DFT results

Calculations on a pair made of Nb substituting for Hf and Sc substituting for Hf in monoclinic hafnia (P21/c) (charge -1, spin 1/2, about C1 symmetry, nucleus: Hf with 7 O at 2.02 to 2.26 Å, 3.39 Å from the atom with the most spin) with r²SCAN on HSE06 geometries yield a net spin on the atom (in its Voronoi cell) of 0.009 electrons. With DD-PBE0 on HSE06 geometries, we obtain for a pair made of Mg substituting for Si and Sc substituting for Si in 4H-silicon carbide (P63mc) (4H polytype, charge 0, spin 3/2, on the hexagonal site of Si and the quasi-cubic site of Si, about Cs symmetry, nucleus: Sc with 4 C at 2.10 to 2.15 Å, part of the defect, 2.1 Å from the atom with the most spin) (remark: the ground state is unsure) a net spin on the atom (in its Voronoi cell) of 0.070 electrons. With DD-PBE0 on HSE06 geometries, we obtain for B on Si's site next to interstitial Ni in diamond cubic Si (Fd-3m) (charge 0, spin 1/2, about Cs symmetry, nucleus: Ni with 1 B at 2.10 Å and 7 Si at 2.44 to 2.77 Å, part of the defect and with the most spin) (remark: another electronic state than HSE06's) a net spin on the atom (in its Voronoi cell) of 0.169 electrons.